Simulation summary

formula; symmetry; theory; result; lab value
CuBi3; P-1; r²SCAN+rVV10; "density 9.74 g cm⁻³; signed distance to the hull of all other phases (positive above) 23 meV/atom; atomization energy per atom 2.92 eV per atom; DOS at the Fermi level 0.19 per eV per atom"; -
RuMn3Sc2; P63/mmc; r²SCAN; "density 6.05 g cm⁻³; atomization energy per atom 4.28 eV per atom; DOS at the Fermi level 0.61 per eV per atom"; -
Zr2TiO6; P2/c; r²SCAN+rVV10; "density 5.53 g cm⁻³; signed distance to the hull of all other phases (positive above) -1 meV/atom; atomization energy per atom 7.44 eV per atom"; -
BaPtTe2; Cmcm; r²SCAN; "density 7.10 g cm⁻³; atomization energy per atom 4.15 eV per atom; DOS at the Fermi level 0.082 per eV per atom"; -
Li2MnC2O8; C2/c; r²SCAN+U; "density 2.73 g cm⁻³; signed distance to the hull of all other phases (positive above) 158 meV/atom"; -
Bi2GeSe5; Pnma; r²SCAN+rVV10; "density 6.84 g cm⁻³; signed distance to the hull of all other phases (positive above) 19 meV/atom; atomization energy per atom 3.20 eV per atom"; -
Ti2Ba2O5; P4/mmm; r²SCAN; "density 5.78 g cm⁻³; signed distance to the hull of all other phases (positive above) 49 meV/atom; atomization energy per atom 6.21 eV per atom; DOS at the Fermi level 0.19 per eV per atom"; -
CTeO5; P4/nmm; r²SCAN+rVV10; "density 3.70 g cm⁻³; signed distance to the hull of all other phases (positive above) 332 meV/atom; atomization energy per atom 4.33 eV per atom; DOS at the Fermi level 0.11 per eV per atom"; -
Sc3LaO6; Ia-3; r²SCAN; "density 4.57 g cm⁻³; signed distance to the hull of all other phases (positive above) 134 meV/atom; atomization energy per atom 7.02 eV per atom"; -
Tc2SrRb2O5F2; I4/mmm; r²SCAN; "density 5.46 g cm⁻³; signed distance to the hull of all other phases (positive above) 27 meV/atom; atomization energy per atom 5.01 eV per atom"; -
WTaCaC; Cmcm; r²SCAN; "density 8.39 g cm⁻³; atomization energy per atom 6.67 eV per atom"; -
NbVFeAl5; I4mm; r²SCAN; "density 4.73 g cm⁻³; signed distance to the hull of all other phases (positive above) 59 meV/atom; atomization energy per atom 4.55 eV per atom; DOS at the Fermi level 0.34 per eV per atom"; -
Ca3NbO6; R-3; r²SCAN; "density 3.58 g cm⁻³; signed distance to the hull of all other phases (positive above) 99 meV/atom; atomization energy per atom 5.95 eV per atom; DOS at the Fermi level 0.75 per eV per atom"; -
Be4NiO5; Pmn21; r²SCAN+U; "density 3.94 g cm⁻³; signed distance to the hull of all other phases (positive above) 30 meV/atom"; -
Ta3TiN6; C2/m; r²SCAN; "density 9.48 g cm⁻³; signed distance to the hull of all other phases (positive above) 63 meV/atom; atomization energy per atom 7.07 eV per atom"; -
Bi2AgSbO6; R-3m; r²SCAN+rVV10; "density 7.48 g cm⁻³; signed distance to the hull of all other phases (positive above) 190 meV/atom; atomization energy per atom 3.95 eV per atom"; -
ScMnN2; P4/nmm; r²SCAN; "density 5.13 g cm⁻³; signed distance to the hull of all other phases (positive above) 23 meV/atom; atomization energy per atom 5.57 eV per atom; DOS at the Fermi level 0.14 per eV per atom"; -
Mo2TcB2; P4/mbm; r²SCAN; "density 9.32 g cm⁻³; signed distance to the hull of all other phases (positive above) 44 meV/atom; atomization energy per atom 6.37 eV per atom; DOS at the Fermi level 0.67 per eV per atom"; -
GeS3; C2; r²SCAN+rVV10; "density 2.87 g cm⁻³; signed distance to the hull of all other phases (positive above) 22 meV/atom; atomization energy per atom 3.60 eV per atom"; GeS3 (amorphous): density = 2.5 g/cm³
Ru7La3; P321; r²SCAN; "density 9.36 g cm⁻³; signed distance to the hull of all other phases (positive above) 59 meV/atom; atomization energy per atom 5.67 eV per atom; DOS at the Fermi level 0.71 per eV per atom"; -
Sn2VO4; P42/mbc; r²SCAN; "density 5.62 g cm⁻³; atomization energy per atom 5.13 eV per atom"; -
GaAgS2; I4/mcm; r²SCAN; "density 4.98 g cm⁻³; signed distance to the hull of all other phases (positive above) 78 meV/atom; atomization energy per atom 3.46 eV per atom"; GaAgS2 (tetragonal, I-42d): density = 4.701 g/cm³ (single crystal)
YGe3N5; P213; r²SCAN; "density 5.61 g cm⁻³; signed distance to the hull of all other phases (positive above) 141 meV/atom; atomization energy per atom 4.83 eV per atom"; -
Be2B2O5; C2; r²SCAN; "density 3.16 g cm⁻³; atomization energy per atom 6.38 eV per atom"; -
Ti4C; R-3m; r²SCAN; "density 4.52 g cm⁻³; signed distance to the hull of all other phases (positive above) 36 meV/atom; atomization energy per atom 5.69 eV per atom; DOS at the Fermi level 0.70 per eV per atom"; -
InV3; Pm-3n; PBEsol; "density 7.54 g cm⁻³; signed distance to the hull of all other phases (positive above) 133 meV/atom; DOS at the Fermi level 2.05 per eV per atom"; -
AlSrO2F; Pna21; r²SCAN; "density 4.01 g cm⁻³; atomization energy per atom 5.87 eV per atom"; -
TiGe5; P21/m; r²SCAN; "density 5.59 g cm⁻³; signed distance to the hull of all other phases (positive above) 59 meV/atom; atomization energy per atom 4.18 eV per atom; DOS at the Fermi level 0.14 per eV per atom"; -
BiGeSe4; P21/c; r²SCAN+rVV10; "density 5.82 g cm⁻³; signed distance to the hull of all other phases (positive above) 38 meV/atom; atomization energy per atom 3.20 eV per atom"; -
Hf3ReOs3Ir9; Fm-3m; r²SCAN; "density 20.79 g cm⁻³; signed distance to the hull of all other phases (positive above) 105 meV/atom; atomization energy per atom 7.75 eV per atom; DOS at the Fermi level 0.44 per eV per atom"; -
Al3CaP3; R3m; r²SCAN; "density 2.40 g cm⁻³; atomization energy per atom 4.12 eV per atom"; -
MgGa2GeMo2O10; P2/c; r²SCAN; "density 5.80 g cm⁻³; atomization energy per atom 5.20 eV per atom"; -